Computed values

- sodium bromide (110)/YAG(110) interface: r2SCAN+rVV10 shortest film–substrate distance 2.16 angstrom